gaseous Ru(C2H4)(CO)3 (name: tricarbonyl(ethylene)ruthenium) was studied in binary-encounter-Bethe (BEB) theory on G0W0 levels//ωB97X-D3(BJ) (remark: not checked against measurements), where its maximum total ionisation cross section by electron impact equals 20.9 Å² and its position of the maximum in the electron ionisation cross-section equals 82 eV.